[DFT (PBE)] PbFCl-type SrFCl, Pb replacing Sr (Pb_Sr), sublattice concentration 1/8: lattice constant a = 4.164 angstrom, unit-cell edge length c = 7.086 angstrom, average nearest-neighbor distance at the 4-coordinate dopant site = 2.566 angstrom, per-atom volume change ΔV/V_0 = 0.387 %
[PBE+D3(BJ)] Ga4Te3S (space group P3m1): lattice constant a = 3.976 angstrom, unit-cell edge length c = 16.36 angstrom
[DFT (PBE)] NaCl-type KI: lattice constant a = 7.187 angstrom, ρ = 2.970 g cm⁻³, mean nearest-neighbor separation = 3.594 angstrom, min. internuclear distance = 3.594 angstrom [experiment: a = 7.066 Å (fcc, 298 K), density 3.13 g/cm³ (B1)]
[DFT (PBEsol)] Al4Sb3P (space group P-43m): lattice constant a = 5.989 angstrom
[DFT (PBE)] Hf2SiGeO8 (space group Immm): lattice constant a = 6.064 angstrom, b-axis length = 6.506 angstrom, unit-cell edge length c = 6.641 angstrom, ρ = 7.425 g cm⁻³, mean nearest-neighbor separation = 1.893 angstrom, mean separation ⟨d⟩ between hafnium and its 6 closest neighbors = 2.081 angstrom
[DFT (PBEsol)] MgZnAl4O8 (space group I-4m2), Ge replacing Al (Ge_Al), sublattice concentration 1/8: lattice constant a = 5.781 angstrom, unit-cell edge length c = 8.181 angstrom, average nearest-neighbor distance at the 6-coordinate dopant site = 2.057 angstrom, per-atom volume change ΔV/V_0 = 2.824 %
[DFT (PBE)] CdHg2Zn3Se6 (space group Cm): lattice constant a = 7.310 angstrom, b-axis length = 12.66 angstrom, unit-cell edge length c = 7.368 angstrom, ρ = 6.108 g cm⁻³, mean nearest-neighbor separation = 2.537 angstrom, lattice parameter β (conventional cell) = 109.3 deg
[DFT (PBEsol)] beta-Ga2O3 (space group C2/m): lattice constant a = 12.28 angstrom, b-axis length = 3.050 angstrom, unit-cell edge length c = 5.814 angstrom, ρ = 5.885 g cm⁻³, mean nearest-neighbor separation = 1.868 angstrom, lattice parameter β (conventional cell) = 103.7 deg [experiment: a = 4.982, c = 13.433 Å (298 K, on the paper's own axes), density 5.88 g/cm³ (beta)]
[DFT (r2SCAN)] AgSn2 (space group Fm-3m), Ga replacing Sn (Ga_Sn), sublattice concentration 1/16: lattice constant a = 6.707 angstrom, average nearest-neighbor distance at the 4-coordinate dopant site = 2.823 angstrom, per-atom volume change ΔV/V_0 = -1.406 %
[DFT (PBE)] Ga3AsSb2 (space group P3m1), Sn replacing Sb (Sn_Sb) (site 1 of 2), sublattice concentration 1/8: lattice constant a = 4.277 angstrom, unit-cell edge length c = 10.57 angstrom, average nearest-neighbor distance at the 4-coordinate dopant site = 2.636 angstrom, per-atom volume change ΔV/V_0 = -0.060 %
[DFT (r2SCAN)] rutile MnF2, Cr replacing Mn (Cr_Mn), sublattice concentration 1/8: lattice constant a = 4.842 angstrom, unit-cell edge length c = 3.320 angstrom, average nearest-neighbor distance at the 6-coordinate dopant site = 2.124 angstrom, per-atom volume change ΔV/V_0 = -0.396 %
[DFT (r2SCAN)] NiCu2 (space group Fm-3m), Al replacing Ni (Al_Ni), sublattice concentration 1/8: lattice constant a = 5.442 angstrom, average nearest-neighbor distance at the 8-coordinate dopant site = 2.413 angstrom, per-atom volume change ΔV/V_0 = 1.747 %
[DFT (PBE)] V2Mn (space group P-3m1): lattice constant a = 4.054 angstrom, unit-cell edge length c = 2.596 angstrom
[DFT (PBEsol)] Na3AuS2 (space group R-3c), Mn replacing Au (Mn_Au), sublattice concentration 1/4: lattice constant a = 7.646 angstrom, unit-cell edge length c = 16.50 angstrom, average nearest-neighbor distance at the 2-coordinate dopant site = 2.195 angstrom, per-atom volume change ΔV/V_0 = 0.697 %
[rev-vdW-DF2] TaMoSe3Te (space group P3m1), N replacing Se (N_Se) (site 1 of 3), sublattice concentration 1/12: lattice constant a = 3.394 angstrom, unit-cell edge length c = 13.42 angstrom, average nearest-neighbor distance at the 3-coordinate dopant site = 1.995 angstrom, per-atom volume change ΔV/V_0 = -1.071 %
[DFT (PBEsol)] In2PSb (space group R-3m), Sn replacing Sb (Sn_Sb), x_Sn = 14.3%: lattice constant a = 3.928 angstrom, unit-cell edge length c = 21.41 angstrom, average nearest-neighbor distance at the 6-coordinate dopant site = 3.077 angstrom, per-atom volume change ΔV/V_0 = 0.073 %
[DFT (PBE)] W4Ag (space group Fmmm): lattice constant a = 3.179 angstrom, b-axis length = 4.471 angstrom, unit-cell edge length c = 23.10 angstrom, ρ = 17.05 g cm⁻³, mean nearest-neighbor separation = 2.735 angstrom, min. internuclear distance = 2.732 angstrom
[DFT (PBEsol)] GaAlN2 (space group P3m1), Ge substituting for Al (site 2 of 2), 1 in 8: lattice constant a = 3.162 angstrom, unit-cell edge length c = 10.24 angstrom, average nearest-neighbor distance at the 4-coordinate dopant site = 1.957 angstrom, per-atom volume change ΔV/V_0 = 1.590 %
[DFT (LDA)] GeSi3 (space group P3m1), Ga replacing Si (Ga_Si) (next to 1 Ge and 3 Si), sublattice concentration 1/27: lattice constant a = 3.842 angstrom, unit-cell edge length c = 6.375 angstrom, average nearest-neighbor distance at the 4-coordinate dopant site = 2.392 angstrom, per-atom volume change ΔV/V_0 = 0.338 %
[rev-vdW-DF2] WMoSTe3 (space group P3m1), P substituting for S, 1 in 4: lattice constant a = 3.453 angstrom, unit-cell edge length c = 13.47 angstrom, average nearest-neighbor distance at the 3-coordinate dopant site = 2.444 angstrom, per-atom volume change ΔV/V_0 = -0.390 %
[rev-vdW-DF2] Ge2BiSb3Te8 (space group Pm): lattice constant a = 7.457 angstrom, b-axis length = 4.294 angstrom, unit-cell edge length c = 14.04 angstrom, ρ = 6.534 g cm⁻³, mean nearest-neighbor separation = 2.984 angstrom, lattice parameter β (conventional cell) = 100.2 deg
[DFT (r2SCAN)] MoAlB MAB phase (space group Cmcm), Ga substituting for Al, 25% Ga: lattice constant a = 3.216 angstrom, b-axis length = 13.90 angstrom, unit-cell edge length c = 3.104 angstrom, avg. dopant–NN distance = 2.340 angstrom, per-atom volume change ΔV/V_0 = 0.006 %
[DFT (PBEsol)] ZnTe, thin (10-10)-oriented layer, with a thickness of about 7 Å: lattice constant a = 4.269 angstrom, b-axis length = 7.029 angstrom, mean nearest-neighbor separation = 2.560 angstrom, thickness between the outermost atoms = 5.460 angstrom
[DFT (PBE)] CdHgZnSe3 (space group P3m1): lattice constant a = 4.288 angstrom, unit-cell edge length c = 10.56 angstrom, ρ = 6.077 g cm⁻³, mean nearest-neighbor separation = 2.589 angstrom, min. internuclear distance = 2.480 angstrom